Computed values

the CuNi₃Si₄ (001) surface (space group Pm, No. 6) (no spin) was studied in r2SCAN meta-GGA, where its surface energy equals 1.66 J/m2.
Within r2SCAN+rVV10, the (02-21) surface of TlNbI3Br3 (space group R3) is found to have a surface energy of 0.19 J/m2.
Within r2SCAN+U, the manganese pyroantimonate (10-11) surface (space group P3₁, No. 144) (remark: may be polar) is found to have a surface energy of 1.22 J/m2.
the RuTc₃Sc₂ (11-20) surface (space group P6₃/mmc, No. 194) was studied in r2SCAN meta-GGA, where its surface energy equals 2.39 J/m2.
the MgDyB₄ (010) surface (space group Cmmm, No. 65) was studied in r2SCAN meta-GGA, where its surface energy equals 2.00 J/m2.
Within r2SCAN meta-GGA, the GaCd₂Mg₅ (211) surface (space group I4/mcm, No. 140) is found to have a surface energy of 0.66 J/m2.
The (105) surface of BaRh2Sb2 (space group I4/mmm) was studied in r2SCAN meta-GGA, where its surface energy equals 0.64 J/m2.
the InAg₂BTe₄ (101) surface (space group I-4, No. 82) was studied in r2SCAN meta-GGA, where its surface energy equals 0.25 J/m2.
Within r2SCAN+D4, the platinum dioxide (0001) surface (space group R-3m, No. 166) is found to have a surface energy of 0.19 J/m2.
Within r2SCAN meta-GGA, the Ti₂KCs₅O₇ (101) surface (space group Pc, No. 7) (remark: may be polar) is found to have a surface energy of 0.35 J/m2.
the CdBiBa₂O₆ (110) surface (space group Fm-3m, No. 225) was studied in r2SCAN meta-GGA, where its surface energy equals 0.70 J/m2.
the GaNaGeSe₄ (110) surface (space group I-4, No. 82) was studied in r2SCAN+rVV10 (remark: may be polar), where its surface energy equals 0.61 J/m2.
Within r2SCAN meta-GGA, the BeFe₂As₂ (001) surface (space group P2₁/m, No. 11) is found to have a surface energy of 0.65 J/m2.
the RuAsTe (100) surface (space group P2₁/c, No. 14) was studied in r2SCAN meta-GGA, where its surface energy equals 0.87 J/m2.
Within r2SCAN meta-GGA, the sodium iodate (110) surface (space group Pnma, No. 62) (another cut) (remark: may be polar) is found to have a surface energy of 0.79 J/m2.
the Al₂Co₄O₉ (10-14) surface (space group P-3c1, No. 165) (no spin) was studied in r2SCAN meta-GGA, where its surface energy equals 2.53 J/m2.
Within r2SCAN meta-GGA, the WAl₂N₄ (112) surface (space group I-42d, No. 122) (remark: may be polar) is found to have a surface energy of 2.27 J/m2.
Within r2SCAN meta-GGA, the NiLaN (101) surface (space group P4₂/mmc, No. 131) (no spin) is found to have a surface energy of 1.30 J/m2.
the Nb₅PS₄ (10-10) surface (space group P-6m2, No. 187) was studied in r2SCAN meta-GGA, where its surface energy equals 1.51 J/m2.
Within r2SCAN meta-GGA, the (103) surface of TiO2 (space group P42/nmc) is found to have a surface energy of 0.56 J/m2. When TiO2 (rutile, P42/mnm) is measured, the mean surface energy is 2.2 J/m² (anhydrous surface).
the Ge₂Se (201) surface (space group Cmmm, No. 65) was studied in r2SCAN meta-GGA, where its surface energy equals 0.48 J/m2.
the PrBr₂ (001) surface (space group I4/mmm, No. 139) was studied in r2SCAN+rVV10, where its surface energy equals 0.15 J/m2.
the Nb₉Zr (100) surface (space group P4/m, No. 83) was studied in r2SCAN meta-GGA, where its surface energy equals 2.15 J/m2.
Within r2SCAN meta-GGA, the Si₅C₂N₄ (001) surface (space group Cmc2₁, No. 36) is found to have a surface energy of 2.67 J/m2.